DFT results

According to r2SCAN, S bound to a monovacancy in Pt in No. 225 (vacancies in thermal equilibrium, H$_{2}$S and H$_{2}$ partial pressures of 1 bar each, neglecting compound formation) (remark: not checked against measurements; run without spin, though r2SCAN would give the crystal moments) has a common logarithm of the equilibrium S-to-host atom ratio in solid solution at 100 °C of -19.2, a common logarithm of the equilibrium S-to-host atom ratio in solid solution at 400 °C of -11.3 and a common logarithm of the equilibrium S-to-host atom ratio in solid solution at 800 °C of -7.5.
According to HSE06 on r2SCAN geometries, a Zn atom (bonded to 4 O; 3.95 Å from the defect) at interstitial H (charge -1; as H on metal; nearest metals Ga at 1.6 Å, Zn at 1.8 Å, Ga at 2.9 Å, Ga at 3.2 Å and Zn at 3.2 Å) in Ga-Zn-O in the amorphous phase (Ga:Zn at. ratio 2:1) (remark: such values missed their lab check; a learned potential made the glass; usually not the lowest form at this charge) has a ⁶⁷Zn quadrupolar coupling constant C_Q of -26.3 MHz.
According to HSE06, zirconium substituting for lanthanum paired with a native oxygen interstitial in hexagonal La$_{2}$O$_{3}$ (charge 0, spin 1/2, about Cs symmetry, nucleus: Zr with 5 O at 2.01 to 2.13 Å, part of the defect, 3.33 Å from the atom with the most spin) (remark: this charge is never the stable one; the isotropic part lacks core polarization) has an axial hyperfine parameter b of ⁹¹Zr (defined by A∥ = a + 2b) of -2.24 MHz.
At the DD-PBE0 on HSE06 geometries level, cobalt substituting for titanium in rutile TiO$_{2}$ (charge -2, spin 3/2, about D2h symmetry, nucleus: O with 2 Ti at 1.87 to 1.88 Å and 1 Co at 2.05 Å, 2.05 Å from the atom with the most spin, mean of 2 alike) shows a ¹⁷O Fermi contact term of -13.6 MHz, an axial component of the ¹⁷O hyperfine tensor, (A∥ − A$_{iso}$)/2 of -1.31 MHz, an eQV_zz/h at the ¹⁷O nucleus of -1.82 MHz and a Voronoi spin population of the atom of 0.030 electrons.
According to r2SCAN, an O atom (bonded to 1 In and 3 Zn; 3.10 Å from the defect) at an O vacancy (charge +2; the missing O was bonded to 2 In and 2 Zn; nearest metals Zn at 2.3 Å, In at 2.3 Å, In at 2.4 Å, Zn at 2.9 Å and Zn at 3.2 Å) in amorphous phase of In-Ga-Zn-O with 1:1:2 cation stoichiometry (remark: such values missed their lab check; a learned potential made the glass; includes a lasting rearrangement of the glass) has a C_Q (e²qQ/h) of ¹⁷O of 2.77 MHz and an EFG asymmetry parameter η of 0.64.
At the r2SCAN level, B migration by the interstitial mechanism in TaN in P-62m (at rest B takes a site of N and pushes that atom out) (remark: not checked against measurements) shows a migration energy E$_{m}$ along [001] excluding zero-point energy of 3.22 eV and a [001] migration barrier ΔE$_{mig}$ including zero-point vibrational energy (ZPVE) of 3.19 eV.
At the B2GP-PLYP-D3(BJ)//ωB97X-D3(BJ) level, the gas-phase dissociative electron attachment e⁻ + IrCp(CO)(thf) → Ir(CO)(thf) + Cp⁻ (thf: tetrahydrofuran) (remark: not checked against measurements) shows a 0 K thermochemical threshold energy of 1.20 eV.
At the harmonic transition-state theory on RPBE//rev-vdW-DF2 level, the reaction H2* → 2 H* on Si-terminated tetragonal WSi2(112) precovered with 14.5 Si per nm² (surface cell area 1.24 nm²) (remark: the surface itself rearranges; the layer rearranges into a lower form than its reference; an adsorbed state may be short-lived; the search may have missed a lower arrangement of the layer) shows a log₁₀ of the forward rate constant k$_{f}$ (s⁻¹) at 200 °C of 3.1, a log₁₀ of the forward rate constant k$_{f}$ (s⁻¹) at 300 °C of 4.1 and a log₁₀ of the forward rate constant k$_{f}$ (s⁻¹) at 400 °C of 4.8.